Formula & Symmetry & Case & Method & Remark & Surface energy σ [J m⁻²] & observed \\
\hline
ordered Ge0.5Sn0.5S0.5Se0.5 (11-20) & R3m & film thickness 4.0 Å & PBEsol & - & 0.22 & - \\
ordered Hf0.5Ti0.5O2 (1 0 0) & Pmma & film thickness 3.9 Å & PET-OMAD-S (machine-learned potential) & - & 0.78 & - \\
GeSc2SeTe3 (0 1 0) & Imm2 & film thickness 14.5 Å & r2SCAN & - & 0.31 & - \\
ordered CdS0.4Se0.4Te0.2 (1 0 0) & Imm2 & film thickness 8.6 Å & PBEsol & - & 0.32 & - \\
Nb2Mo3 (0 0 1) & C2/m & film thickness 13.7 Å & r2SCAN & - & 3.01 & - \\
BiYO3 (11-20) & P3m1 & film thickness 3.8 Å & PBE & - & 0.44 & - \\
ordered In0.5Ga0.5Sb (0 1 0) & Cm & film thickness 11.6 Å & PBE & - & 0.23 & - \\
MoNiSi & F-43m & (110) surface, 7.8 Å film & BLYP & doubtful: it includes the strain energy of another functional's geometry & 1.21 & - \\
ordered CdS0.8Se0.2 (11-20) & R3m & film thickness 4.2 Å & r2SCAN & - & 0.37 & - \\
ordered Sr0.25Ca0.75O (11-20) & R-3m & film thickness 6.9 Å & PBEsol & - & 1.37 & - \\
PdNiGe2 & Pmc21 & (010) surface, 6.0 Å film & PBE & doubtful: it includes the strain energy of another functional's geometry & 1.35 & - \\
ordered InTe0.5Se0.5 (1 1 0) & P4/mmm & film thickness 15.3 Å & SevenNet-0 (machine-learned potential) & - & 0.07 & - \\
InGa2N3 & Cmc21 & (100) surface, 5.0 Å film & TPSS & doubtful: it includes the strain energy of another functional's geometry & 1.69 & - \\
MnFePtGa (1 1 0) & F-43m & film thickness 6.3 Å & PBE & - & 1.61 & - \\
MoRu3 (0001) & P6_3/mmc & film thickness 6.4 Å & PBE & - & 2.51 & - \\
2H-GaAs (10-10) & - & film thickness 3.4 Å & revPBE+D3(BJ) & doubtful: it includes the strain energy of another functional's geometry & 0.73 & GaAs (zinc-blende, F-43m): surface energy 0.86 J/m² ((110) face) \\